Task: estimate the MS0 result for neutral interstitial helium in LaAg2O4 (I4_1/a, #88) (28-atom cell).
Answer: density of electronic states g(E) within roughly 0.4 eV on either side of the Fermi level 0.420 states/eV per atom

Task: estimate the rev-vdW-DF2 result for HfZr2S2Te2Se2 (Cm, #8).
Answer: density of electronic states g(E) within roughly 0.4 eV on either side of the Fermi level 0.221 states/eV per atom

Q: What does AM05 give for HfTiCrIr (I4/mmm, #139)?
A: The density of electronic states g(E) within roughly 0.4 eV on either side of the Fermi level is 0.805 states/eV per atom, the spin polarization ratio near the Fermi energy is -5.61 % and the largest atomic spin magnetic moment is 0.230 Bohr magnetons.

Q: What does N12 give for silver replacing rhodium in RhPdCuIn (F-43m, #216) (1 in 8)?
A: The density of electronic states g(E) within roughly 0.4 eV on either side of the Fermi level is 0.310 states/eV per atom.